First-principles data

TASK predicts that Vac(H)^× in NaAlH4 (I41/a, No. 88) (periodic cell with 60 atoms) has a net spin magnetic moment per cell of 1 μ_B and a largest local spin magnetic moment μ_spin of 0.198 μ_B.
HSE06 gives Fe(Ru) in Y5Ru2O12 (C2/m, No. 12) (sublattice concentration 1/4) (remark: doubtful: two programs disagree under PBEsol) a net spin magnetic moment per cell of 12 μ_B and a largest local spin magnetic moment μ_spin of 3.408 μ_B.
rSCAN predicts that the (010) surface plane of Na3BrI2 (Immm, No. 71) (9.4 Å thick) (remark: doubtful: it includes the strain energy of another functional's geometry) has a γ_surf of 0.13 J m⁻².
HSE12 predicts that the (10-10) surface plane of LaZrPd2Sb2 (P-3m1, No. 164) (7.9 Å thick) has a near-Fermi-level density of states (DOS, window half-width ≈ 0.2 eV) of 0.372 states/eV per atom.